DFT results

## Hf4Pd (I4/mmm)
r2SCAN meta-GGA results
states at the Fermi level: 0.90 per eV per atom

## GdRe4Si2 (Pnnm)
r2SCAN meta-GGA results
volume: 16 Å³ per atom

## Sr2Ag3Sn (Cm)
r2SCAN meta-GGA results
field gradient Vzz (Sn): 6.81 ×10²¹ V/m²
field gradient's asymmetry (Sn): 0.13

## Ta6Cr5Mn (Immm)
r2SCAN meta-GGA results
elastic constant (C44): 68.4 GPa
elastic constant (C55): 125 GPa
elastic constant (C66): 68.9 GPa

## Ti4ZnGeN2 (P-6m2)
r2SCAN meta-GGA results
absorption of a small sphere in water (400 to 700 nm): 17 μm²/μm³
absorption of a small sphere in water (700 to 1350 nm): 5.1 μm²/μm³

## HgMnF6 (R-3)
r2SCAN+U results
electrons per atom (filled shells, Hg 5d): 9.9
band centre from the valence band top (filled shells, Hg 5d): -3.26 eV
electrons per atom (filled shells, Mn 3d): 4.6
band centre from the valence band top (filled shells, Mn 3d): -3.59 eV
electrons per atom (filled shells, F 2p): 5.6
band centre from the valence band top (filled shells, F 2p): -2.30 eV

## La4MgZn3 (Pmmm)
r2SCAN meta-GGA results
shear modulus: 24.3 GPa
Young's modulus: 61.7 GPa
Poisson ratio: 0.27
density: 5.85 g/cm³
hydrostatic bulk modulus: 44.5 GPa
universal anisotropy index: 1.2

## K3Lu(BO3)2 (Pnnm)
r2SCAN + spin-orbit coupling results
r2SCAN gap with the coupling: 3.78 eV

## La2Ir3PdAl4 (P-4m2)
r2SCAN meta-GGA results
resistivity times mean free path along worst axis: 25.1 ×10⁻¹⁶ Ω m²

## CrIr2Zn (P4/mmm)
r2SCAN meta-GGA results
remark: metallic, and in good metals electrons carry most of the heat
bulk over shear modulus: 2.12
longitudinal sound speed: 4.99 km/s
transverse sound speed: 2.68 km/s
mean sound speed: 2.99 km/s
Debye temperature: 374 K
minimum lattice thermal conductivity: 1.0 W/(m K)

## Ir2VAl (P4/mmm)
r2SCAN meta-GGA results
electrons per atom (filled shells, Ir 5d): 8.1
band centre from the Fermi level (filled shells, Ir 5d): -3.55 eV
electrons per atom (filled shells, V 3d): 3.8
band centre from the Fermi level (filled shells, V 3d): -2.38 eV
electrons per atom (filled shells, Al 3p): 2.3
band centre from the Fermi level (filled shells, Al 3p): -5.02 eV

## Tl3Bi(AsO4)2 (P-3m1)
r2SCAN meta-GGA results
calculated least direct gap with spin-orbit coupling: 3.07 eV

## Hf5Ru4Zn (P4/mmm)
r2SCAN meta-GGA results
shear modulus: 98.8 GPa
Young's modulus: 252 GPa
Poisson ratio: 0.27
density: 13.3 g/cm³
hydrostatic bulk modulus: 186 GPa
universal anisotropy index: 0.12

## Y4SnTe3 (Cmmm)
r2SCAN+rVV10 results
reflectance (450 nm): 30 %
reflectance (550 nm): 34 %
reflectance (633 nm): 32 %
reflectance (650 nm): 32 %

## Hf2TiNi2Rh2As4 (Pm)
r2SCAN meta-GGA results
plasma frequency: 2.08 eV
rms Fermi velocity: 2.07 ×10⁵ m/s
resistivity times mean free path: 25.3 ×10⁻¹⁶ Ω m²
lowest plasma frequency: 1.31 eV
highest plasma frequency: 2.51 eV
resistivity times mean free path along best axis: 17.8 ×10⁻¹⁶ Ω m²

## Pb2UTeO8 (P21/c)
r2SCAN meta-GGA results
mean Bader basin volume (Pb): 22.0 Å³
mean Bader basin volume (U): 14.7 Å³
mean Bader basin volume (Te): 8.6 Å³
mean Bader basin volume (O): 14.0 Å³